Crystal, Case, Functional, Remark, ¹⁷O quadrupolar coupling constant C_Q [MHz], Quadrupolar asymmetry parameter η_Q
a-InGaZnO₄ obtained at a quenching rate of 270 K ps⁻¹, "O atom (bonded to 2 In and 1 Ga; to 2 In, 1 Ga and 1 Zn without the defect; 2.10 Å from the defect) at interstitial H (charge +1; as a hydroxyl; nearest metals Zn at 2.5 Å, Ga at 2.6 Å, In at 2.6 Å, Zn at 2.9 Å and In at 3.1 Å)", r²SCAN, such values missed their lab check; a learned potential made the glass, 3.86, 0.12